Simulation summary

Task: estimate the r²SCAN+rVV10 result for the (111) facet of lithium cadmium antimonide (Li₂CdSb) (space group Fm-3m) (alternative termination).
Answer: surface energy 0.5 J/m²

Task: estimate the r2SCAN meta-GGA result for the (010) Zn₂PN₃ surface (space group Cmc2₁).
Answer: surface energy 1.6 J/m²

Task: estimate the r²SCAN+rVV10 result for gallium bismuth antimonide (Ga₂BiSb) (space group I-42d).
Answer: formation energy -0.1 eV per atom

Task: estimate the r2SCAN meta-GGA result for CdCrO4 (space group I41/a).
Answer: Fröhlich coupling α of the electrons 3.42, binding of the electrons' large polaron 152.0 meV, Fröhlich coupling α of the holes 3.82, binding of the holes' large polaron 171.1 meV, mass of the holes' large polaron 5.214 mₑ and electronic permittivity behind the polarons 4.94

Q: What does r²SCAN+rVV10 give for a neutral vacancy on the selenium sublattice (VSe) in cadmium zinc selenide (CdZnSe₂) (space group P-4m2)?
A: The change of the net moment by a vacancy is 0.00 μB.

Q: What does r²SCAN+rVV10 give for praseodymium iridium chloride (PrIrCl) (space group R-3m)?
A: The bulk modulus is 48 GPa.

Task: estimate the derived from HSE06, and from the study of doping limits (r²SCAN+rVV10, against HSE06's band edges) result for chalcopyrite BeSnP₂.
Answer: span between the two doping limits 1.72 eV

Q: What does the study of a defect (r²SCAN, against HSE06's band edges) give for interstitial C in YTa3N6 (space group P21/m)?
A: The defect's formation energy in mid-gap, under the growth that favours it is 1.69 eV and the interstitial's formation energy in mid-gap, from its element is 1.05 eV.

Task: estimate the r2SCAN meta-GGA result for thulium molybdenum carbide (Tm₂Mo₂C₃) (space group C2/m).
Answer: bulk modulus 174 GPa

Task: estimate the r²SCANh result for Tl2HgSnTe4 (space group I-42m).
Answer: formation energy -0.3 eV per atom

Q: What does r²SCANh give for magnesium zinc molybdenum oxide (MgZn₁₁Mo₁₂O₄₈) (space group C2)?
A: The net magnetic moment is 0.0 μB per atom.

Task: estimate the r²SCAN+rVV10 result for the (0001) surface of Sr2Bi2Se5 (space group P-3m1).
Answer: ionization potential 6.5 eV